crystal & symmetry & case & theory & remark & result \\
\hline
Zr$_{2}$Si (dizirconium silicide) & Pnma, orthorhombic & -1.2% equibiaxial strain in (001) & PET-MAD-S 1.6 (machine-learned potential) & - & strain energy per atom 3.344 meV/atom; half-trace of the in-plane stress tensor (compression negative) -2.280 GPa \\
Ca$_{2}$SnO$_{4}$ (dicalcium stannate) & Pbam, orthorhombic & +1.5% equibiaxial strain in (001) & PET-MAD-S 1.6 (machine-learned potential) & - & strain energy per atom 4.483 meV/atom; half-trace of the in-plane stress tensor (compression negative) 3.657 GPa \\
Ge$_{2}$As$_{2}$Te$_{5}$ & P-3m1, trigonal & uniaxial ε_[0001] = +1.5%, ε$_{⊥}$ = 0 & rev-vdW-DF2 & - & strain energy per atom 0.820 meV/atom; uniaxial stress (tension positive) 0.635 GPa \\
4H-carborundum & - & applied [1-100]–[11-20] shear of +4.5% & MACE-MPA-0 (machine-learned potential) & - & strain energy per atom 10.64 meV/atom; shear stress 7.200 GPa \\
CoIn3 & P42/mnm & +2.25% uniaxial strain along [110], other dimensions held & r2SCAN & - & strain energy per atom 4.592 meV/atom; uniaxial stress (tension positive) 3.177 GPa \\
Fe$_{2}$Ni$_{3}$Cu & P4/mmm, tetragonal & -0.75% equibiaxial strain in (110) & EAM (force field) & - & strain energy per atom 0.532 meV/atom; half-trace of the in-plane stress tensor (compression negative) -1.034 GPa \\
Ag$_{3}$AsS$_{4}$ (silver tetrathioarsenate) & Pmn2$_{1}$, orthorhombic & -1% equibiaxial strain in (100) & PBEsol & - & strain energy per atom 1.226 meV/atom; half-trace of the in-plane stress tensor (compression negative) -0.860 GPa \\
FeCoPtNi & P2/m & +2% biaxial strain in the (100) plane & PBEsol & doubtful & strain energy per atom 12.70 meV/atom \\
Nb$_{3}$VO$_{8}$ & Pmmm, orthorhombic & uniaxial ε_[100] = -2.4%, ε$_{⊥}$ = 0 & PBEsol & doubtful & strain energy per atom 7.025 meV/atom; uniaxial stress (tension positive) -8.340 GPa \\
Y2Au3Si & Pmm2 & +1.5% biaxial strain in the (100) plane & r2SCAN & doubtful & strain energy per atom 7.727 meV/atom \\
MoAsP & Pca2$_{1}$, orthorhombic & +2% biaxial strain in (001), no Poisson relaxation & PET-MAD-S 1.6 (machine-learned potential) & - & strain energy per atom 14.32 meV/atom; half-trace of the in-plane stress tensor (compression negative) 6.854 GPa \\
Ru7Rh2Ni & P3m1 & -3% biaxial strain in the (0001) plane & MACE-MPA-0 (machine-learned potential) & - & strain energy per atom 58.37 meV/atom; half-trace of the in-plane stress tensor (compression negative) -24.04 GPa \\